According to r2SCAN meta-GGA, Na2BaSiS4 [I-42m] has a ΔHf of -1.53 eV atom⁻¹.

According to r2SCAN meta-GGA, Ca2V3O8 [C2/m] has a ΔHf of -2.93 eV atom⁻¹.

According to PBE0, aluminum arsenite [Pnma] has a ΔHf of -1.93 eV atom⁻¹.

According to r²SCAN+rVV10, Sb4Se3 [R-3m] has a ΔHf of -0.18 eV atom⁻¹.

According to r2SCAN meta-GGA, CaLaFeTaO6 [Pc] has a ΔHf of -3.04 eV atom⁻¹.

According to r²SCAN+rVV10, Zn4BeS5 [I-4m2] has a ΔHf of -1.01 eV atom⁻¹.

At the r²SCAN+D4 level, SbAs3Te6 [P21/m] shows a ΔHf of 0.00 eV atom⁻¹.

At the r2SCAN meta-GGA level, Sc3Sb2Se [C2/m] shows a ΔHf of -1.34 eV atom⁻¹.

According to r2SCAN meta-GGA, Bi3AsTe6 [R3m] has a ΔHf of -0.18 eV atom⁻¹.

According to r2SCAN meta-GGA, CuPt-ordered In2SbAs [R3m] has a ΔHf of -0.29 eV atom⁻¹.

At the r2SCAN meta-GGA level, HoFe6Ga6 [Immm] shows a ΔHf of -0.28 eV atom⁻¹.

According to r2SCAN meta-GGA, Pt5AlP [P4/mmm] has a ΔHf of -0.66 eV atom⁻¹.

At the r²SCAN+rVV10 level, Ru5Rh4 [R-3m] shows a ΔHf of 0.02 eV atom⁻¹.

At the r²SCAN+rVV10 level, antimony trisulfide [P21/c] shows a ΔHf of -0.29 eV atom⁻¹. Experiment gives Sb2S3 (Pnma) a formation enthalpy of -157.7 kJ/mol (298 K).

According to r2SCAN meta-GGA, CaCe2ThN4 [I4/mmm] has a ΔHf of -1.64 eV atom⁻¹.

At the vdW-DF3-opt2 level, In3Te2 [R-3m] shows a ΔHf of -0.26 eV atom⁻¹.

According to r2SCAN meta-GGA, RbDyO2 [R-3m] has a ΔHf of -2.98 eV atom⁻¹.

According to r2SCAN meta-GGA, LiLa(CN2)2 [P21/m] has a ΔHf of -0.88 eV atom⁻¹.

According to r²SCAN+rVV10, Li4(OH)3Cl [P21/m] has a ΔHf of -1.75 eV atom⁻¹.

According to HSE06 hybrid DFT, Ca2Sn3O8 [C2/m] has a ΔHf of -2.16 eV atom⁻¹.

According to DFT (PBEsol), CsCl-type MgRh [Pm-3m] has a ΔHf of -0.38 eV atom⁻¹.

At the HSE06 hybrid DFT level, W17O47 [P2/m] shows a ΔHf of -2.10 eV atom⁻¹.

At the r2SCAN meta-GGA level, Ba3CaGa3 [P63/mmc] shows a ΔHf of -0.41 eV atom⁻¹.

According to r²SCAN+rVV10, Er4CdS7 [Cm] has a ΔHf of -2.13 eV atom⁻¹.